Computed values

The band of the O-H stretch of OH bonded to Zr (one mode per cell) at the reacting site after the step Zr-O-H* + Hf(NMe2)4 → Zr-O-Hf(NMe2)3* + HNMe2 (earlier: ZrCl4 binds at O-H and loses Cl as HCl, then H2O replaces the grafted group's Cl with OH, releasing HCl (three times)) on α-cristobalite SiO2(101) with 4.9 single silanols per nm² (1.6 nm² cell) was studied in r²SCAN+rVV10 (remark: the product may have lower forms), where its average interatomic distance in the bonds that stretch equals 0.959 angstrom and its Cartesian force constant of the bonded pair projected onto the bond axis equals 50.9 eV/Å².

Within HISS, oxygen vacancy (V_O) close to the interface between amorphous Al2O3 and amorphous SiO2 (2.6 Å into the amorphous Al2O3 from interface 1, total charge 0, reaction: the O vacancy + H2 → 2 H on its cations) (remark: one path at one site in one model; not checked against measurements) is found to have an IS energy referenced to the separated reactants, neutral site and gas-phase H2 of 1.01 eV, a ΔETS vs. neutral site + H2(g) of 1.42 eV and an energy of the final state with respect to the neutral site plus free H2 of -1.21 eV.

A Ga atom (bonded to 4 O; 3.68 Å from the defect) at interstitial H (charge +1; as a hydroxyl; nearest metals Zn at 2.4 Å, Zn at 2.6 Å, Zn at 3.1 Å, Ga at 3.1 Å and Zn at 3.1 Å) in Ga-Zn-O in the amorphous phase (Ga:Zn at. ratio 1:5) was studied in HSE06 on r²SCAN geometries (remark: such values missed their lab check; a learned potential made the glass), where its ⁷¹Ga C_Q equals -13.3 MHz.

Within RPBE//r²SCAN+rVV10, the etch step *Ga + *SbH2 + HCl(g) → *Ga-Cl + SbH3(g) (HCl turning SbH2 into SbH3; once the site has reacted with 2 HCl) on bare GaSb(110) (1.58 nm² cell) (remark: not checked against measurements; a better way to the gas may need less; a higher saddle may lie on the way; the saddle covers only a later part of the step) is found to have an overall activation energy (maximum energy rise from any state to any later state, desorption included) of 0.81 eV.

the first transition state in the aqueous oxidation of the Si-Si bond of Si(OH)3-SiH2BH3⁻ (a cluster model of boron-doped silicon) by HO2⁻ (3 further explicit waters, etchant at 1 mol/L, multistep oxidation; at this point: Si-O forms) was studied in ωB97M-V/SMD//B3LYP-D4 (remark: continuum solvation is poor at so high a charge), where its Si-Si Wiberg bond order (bond to the leaving group) equals 0.89, its charge of the central Si in Knizia's intrinsic atomic orbital scheme equals 1.48 e, its net atomic charge of the leaving Si from IAO population analysis equals 0.23 e and its Si-O WBO (bond being formed) equals 0.22.

Ru dissolved in Ni3Si in No. 221 (rich limits set by the pure elements or spontaneous vacancies, ignoring other compounds) was studied in RPBE on r²SCAN geometries (remark: not checked against measurements; this route is in doubt), where its Ni-rich equilibrium activation enthalpy of interstitial diffusion, with its most stable site as the zero of energy equals 4.01 eV and its Si-rich equilibrium activation enthalpy of interstitial diffusion, with its most stable site as the zero of energy equals 4.58 eV.

Ca on Zr's site next to Hf on Zr's site in monoclinic ZrO2 in P21/c (charge -2) was studied in r²SCAN (remark: such values missed their lab check), where its ΔEB(O 1s) w.r.t. perfect bulk (initial-state approx., 1 atom, 1.0 Å from defect center) equals -0.72 eV, its ΔEB(O 1s) w.r.t. perfect bulk (initial-state approx., 1 atom, 2.2 Å from defect center) equals -0.32 eV, its ΔEB(O 1s) w.r.t. perfect bulk (initial-state approx., 1 atom, 2.4 Å from defect center) equals -0.81 eV, its ΔEB(O 1s) w.r.t. perfect bulk (initial-state approx., 1 atom, 2.5 Å from defect center) equals -0.33 eV, its ΔEB(O 1s) w.r.t. perfect bulk (initial-state approx., 1 atom, 2.8 Å from defect center) equals -0.33 eV and its ΔEB(O 1s) w.r.t. perfect bulk (initial-state approx., 1 atom, 2.9 Å from defect center) equals -0.56 eV.

The ligand transfer F* + SiCl4 → Cl* + SiFCl3, which hands Cl to a top Al atom (originally bonded to 5 F; already with 1 Cl in place of as many F) on 5-fold site of α-AlF3(01-12) (1.92 nm² cell) was studied in transition-state theory on r²SCAN+rVV10 (remark: this method missed its lab check on barriers; other bonds change too; the barrier may be largely the molecule's release from another site), where its log10 of the reaction rate per free site (s⁻¹) from the gas at 1 Torr and 150 °C equals 1.9, its log10 of the reaction rate per free site (s⁻¹) from the gas at 1 Torr and 250 °C equals 1.6, its log10 of the reaction rate per free site (s⁻¹) from the gas at 1 Torr and 350 °C equals 1.4, its log10 of the unimolecular rate constant in s⁻¹ at 150 °C, adsorbed state to transition state equals 5.9, its log10 of the unimolecular rate constant in s⁻¹ at 250 °C, adsorbed state to transition state equals 7.0 and its log10 of the unimolecular rate constant in s⁻¹ at 350 °C, adsorbed state to transition state equals 7.8.

Within r²SCAN+rVV10, initially bare GaAs(110), after adsorbing 6.7 HBr per nm² (1.35 nm² cell) (remark: a rebuilt layer, which a real surface needn't reach) is found to have a mean QTAIM (Bader) atomic charge of added H bonded to 1 As of -0.17 e and an average H–As bond length of added H bonded to 1 As of 1.500 angstrom.

An In atom (bonded to 5 O at 2.05 to 2.31 Å) in In-Ga-O in the amorphous phase (In:Ga at. ratio 2:1) (defect-free, quenched sample 3) was studied in HSE06 on r²SCAN geometries (remark: such values missed their lab check, which had only other elements; a learned potential made the glass), where its QCC C_Q for In-115 equals 130 MHz.

The band of the Ga-H stretch of GaH bonded to three N (2 modes per cell) at the reacting site before the step H* + H* → H2(g) (at two neighbouring top atoms (Ga-H and Ga-H); with H on three top atoms in four) on H-covered GaN(0001) (1.0 nm² cell) was studied in GGA-PBEsol, where its intensity-weighted mean harmonic frequency equals 1945 cm⁻¹.

Within HSE06 on r²SCAN geometries, a Ga atom (bonded to 5 O; 3.72 Å from the defect) at interstitial H (charge -1; as a hydroxyl; nearest metals Zn at 2.5 Å, In at 2.6 Å, In at 2.7 Å, In at 2.7 Å and In at 2.7 Å) in melt-quenched amorphous InGaZnO4 (quench rate 3 K/ps) (remark: such values missed their lab check; a learned potential made the glass; metals trap two of the electrons, and in HSE06 such forms are almost never as stable as charge +1; includes a lasting rearrangement of the glass) is found to have a ⁷¹Ga C_Q of 23.4 MHz.

Within r²SCAN ΔSCF on r²SCAN+rVV10 geometries, a surface Ti atom (bonded to 6 O; 1.5 Å below the adsorbate-free surface's top heavy atom) beside intact adsorbed trisilylamine on hydroxyl-covered anatase TiO2(001) with a terminal OH density of 4.7 × 10¹⁴ cm⁻² (coverage 0.78 per nm²) (remark: its lab check passed, but had no case like this; the real surface's full reconstruction is left out; less sure for a transition metal in a compound) is found to have an initial-state Ti 2p3/2 chemical shift referenced to the substrate signal of -0.33 eV.

Within rev-vdW-DF2//r²SCAN+rVV10, the reaction H* + H* → H2(g) (recombinative desorption) at a threefold atom at the trench's edge and the dimer atom that it bears (In-H and As-H) on β2 phase of the otherwise clean InAs(001)-(2×4) surface (2.96 nm² cell) (remark: not checked against measurements) is found to have a reaction energy to the separated products of -0.16 eV, a ΔE_rxn (adsorbed products, before desorption) of -0.21 eV and a desorption energy of the volatile product of 0.05 eV.

Within RPBE on r²SCAN geometries, K on Ir's site in amorphous Ir45Ta55 (mean over sites) (remark: not checked against measurements; a learned potential made the glass; only 2 sites gave a value) is found to have a substitutional formation energy referenced to bulk K and bulk Ir of 6.71 eV.

the gas-phase dissociative ionization e⁻ + MgCpCl → MgCp + Cl⁺ + 2 e⁻ was studied in B2GP-PLYP-D3(BJ)//ωB97X-D3(BJ) (remark: not checked against measurements), where its thermodynamic threshold energy at 0 K equals 17.73 eV.

Within r²SCAN+rVV10, the reaction Ti-O + HF → Ti-F + H-O of one molecule with one Ti-O bond in amorphous SrTiO3 network (at one 1.78 Å bond picked as typical, with the attacked Ti bonded to 4 O, and the leaving O to 1 Ti and 3 Sr at angles of 99°, 108° and 133° to the bond, in the product) (remark: a learned potential made the glass; other bonds change too; the molecule splits at another bond first; the attacked bond doesn't fully break) is found to have a Ti(attacked)–O(leaving) distance of 1.95 angstrom, a Ti(attacked)–F(molecule) distance of 2.26 angstrom, a distance between the F of the molecule and the transferred H of 3.53 angstrom and a distance between the leaving-group oxygen and the transferring hydrogen of 1.04 angstrom.

Within PBEsol on r²SCAN geometries, a Rh-for-Ru substitution in Al3Ru2 in No. 139 (rich limits set by the pure elements or spontaneous vacancies, ignoring other compounds) (remark: not checked against measurements) is found to have a defect formation energy of dissolved Rh, Ru-rich chemical potentials, bulk Rh reference of -0.83 eV and a defect formation energy of dissolved Rh, Al-rich chemical potentials, bulk Rh reference of -2.51 eV.

Within ωB97M-V/SMD//B3LYP-D4 with no outer waters, the [Ba(C3H2O4)(H2O)8] species in an aqueous medium (tricapped trigonal prismatic, singlet, ligand bound by 1 carboxyl O; ligand, in any protonation state: malonate) is found to have an orbital energy of the HOMO of -9.513 eV, a lowest unoccupied MO energy (orbital may be spatially diffuse) of 0.308 eV, a continuum solvation free energy ΔG_solv of -409.4 kJ mol⁻¹ and an electric dipole moment of 38.40 D.

A C atom (bonded to H and 2 C; one of 2 alike) of intact adsorbed CoCp2 on clean NiSi(010) slab (Miller indices referred to the Pnma cell with b shortest) (coverage 0.89 per nm²) was studied in PBEsol ΔSCF on r²SCAN+rVV10 geometries (remark: not checked against measurements; the thin slab distorts; the surface is metastable, as it has a lower form; partly dissociated, with a bond stretched by over 18%; a bond of the surface opens), where its work-function-corrected C 1s binding energy shift vs. C with 4 bonded H neighbours in CH4 vapour (Φ of the adsorbate-free surface added) equals -1.91 eV.

Within optB86b-vdW, the SnSSe/SnSe2 heterobilayer (SnSSe on top, ordered S-Sn-Se from the bottom) under interlayer sliding from AbC AcB to AbC BaC stacking (sites lettered from the bottom, anions in capitals, strained to a common lattice) (remark: not checked against measurements) is found to have an in-plane lattice parameter a of 3.789 angstrom, an electrostatic potential step change (top − bottom, in vacuum) of -80.4 mV and a switchable 2D polarisation (half the magnitude of the change in vertical dipole per unit area) of 0.356 pC/m.

the Mo3Si(110) surface reaction SiH4* → SiH3* + H* (Si-terminated slab, 8.9 at./nm² of preadsorbed Si) (1.35 nm² cell) was studied in rev-vdW-DF2 (remark: not checked against measurements), where its reaction energy at infinite separation of the adsorbed species equals -0.86 eV.

Cl substituting for Ni at the coincidence interface of Si-terminated NiSi2(111) with O-terminated α-quartz SiO2(0001) (one solute atom per 0.88 nm², matched at 7:4 surface cells, rotated by 19.1°, SiO2 strained by 2.4% and 2.4%) was studied in r²SCAN (remark: this method missed its lab check; an idealized interface, with no sites tried inside the SiO2; the partner has distorted; a lower, rearranged form isn't counted; the conductor would break within itself first; the bare oxygen-rich face may have a lower form), where its Rice-Wang embrittlement energy per solute atom, signed negative for embrittlers and positive for cohesion enhancers, solute ending up on the NiSi2 fracture surface equals -1.25 eV and its change in Griffith work of interfacial separation due to the solute, per unit area, solute on the NiSi2 free surface after cleavage equals -0.23 J/m^2.

Within rev-vdW-DF2, surface-bound F atom on Al-terminated Ni2Al3(10-11) is found to have a minimum bond length from adsorbed-species fluorine to surface aluminum of 1.92 angstrom.